First-principles data

| formula | space group | system | theory | remark | result |
|---|---|---|---|---|---|
| SbSiSe | #2 | - | r2SCAN+rVV10 | - | largest eigenvalue of κ_lat (r2SCAN, phonon BTE, T = 300 K) 9.61 W m-1 K-1 |
| Ti₄Ga₂CN | #164 | - | r2SCAN | - | formation enthalpy -1.09 eV per atom |
| CdAlSbSe | R3m | - | DD-RSH-CAM with spin-orbit coupling | - | calculated band-gap energy 1.29 eV |
| Fe3Pd8 | C2/m | - | Meep, on r2SCAN | - | contrast for dense lines and spaces on the mask 94.3 %; mask ΔBF between two pitches 14.1 nm |
| In₄Sb₂S₉ | #165 | - | r2SCAN | - | compression modulus 76 GPa |
| BiCdO₂Br | #107 | - | r2SCAN+D4 | - | formation enthalpy -1.26 eV per atom |
| Hf₂PdSb₃ | #115 | gap: HSE06, wavelength: 248, period: 100, width: 30, height: 150 | Meep, on PBEsol | - | ER of the wire-grid polarizer (WGP) at 248 nm 30.6 dB; TM transmittance of the wire-grid polarizer at 248 nm 51 % |
| SiTeS | #2 | temperature: 300 | r2SCAN+rVV10 | - | phonon thermal conductivity along the c axis at 300 K from r2SCAN Boltzmann transport calculations 1.06 W m-1 K-1 |
| PtS | #131 | - | r2SCAN | without LO-TO splitting | highest-frequency Γ mode without LO–TO splitting 474 1/cm |
| Rh₅Pt₄ | #139 | - | the Boltzmann equation for a metal (r2SCAN, scaled by Ziman's formula, with PBEsol's spin-orbit correction) | - | phonon-limited resistivity at 77 K from the Ziman formula (r2SCAN, including any spin-orbit correction) 2.60 μΩ cm |
| Hf₂Se | #194 | - | r2SCAN, from the Fermi surface | - | ⟨ωp⟩ 2.24 eV |
| ZnAlPS | #160 | - | HSE06 | - | κL along a at 300 K (HSE06, BTE) 23.29 W m-1 K-1; HSE06-BTE κl ∥ b at 300 K 23.29 W m-1 K-1; BTE-predicted c-direction phonon thermal conductivity κph at 300 K in HSE06 19.70 W m-1 K-1; HSE06 BTE mean free path Λ50 at 50% thermal conductivity accumulation at 300 K 167.7 nm; orientation-averaged phonon thermal conductivity at 300 K excluding phonon-isotope scattering (BTE with the HSE06 hybrid functional) 22.93 W m-1 K-1; proportion of heat-carrying phonon scattering due to 4-phonon interactions at 300 K (Peierls-Boltzmann equation, HSE06 hybrid functional) 8.3 % |